First-principles data

Q: What does MACE-MPA-0 (machine-learned potential) give for Ti$_{3}$VSi$_{4}$ [Pmmm, no. 47]?
A: The shear modulus (Hill average) is 48.92 GPa, the Young's modulus (Hill average) is 131.2 GPa and the Poisson's ratio (Hill average) is 0.341.

Q: What does TPSS give for CuBiOTe [P4/nmm, no. 129]?
A: The density of states within about 0.4 eV of the Fermi level is 0.113 states/eV per atom.